Calculations on La6LuSc (space group Pmm2) (2/2 SL) with DFT-r2SCAN yield an average distance d_avg from Lu to the 12 nearest atoms of 3.676 Å.